First-principles data

Crystal  Symmetry  Theory  Result
Rh2Co3Cu3Al8  Pmm2  PBEsol  electronic DOS in a window of about ±0.4 eV centered on the Fermi energy 0.351 states/eV per atom; near-EF spin polarization 3.61 %; highest spin moment of any atom 0.385 μ_B
sodium aurate  P-3m1, no. 164  PBEsol  density ρ 7.757 g/cm^3; ⟨dNN⟩ 2.297 angstrom; unit cell dimension a 3.361 angstrom; unit cell dimension c 5.512 angstrom; mean distance d_avg of the 8 nearest atoms from the Na site 2.638 angstrom